## NaBaSnNbO6 in F-43m
GGA-PBEsol results
electron effective mass: 0.38 m_e

## AgSc2AlO5 in P3m1
AK13 results
electron effective mass: 0.92 m_e

## Pb2HfSnO6 in P4/mmm
r²SCAN results
electron effective mass: 0.30 m_e

## CO2-III in Cmce, +2.4% uniaxial deformation along [100]
GLLB-SC results
electron effective mass: 0.76 m_e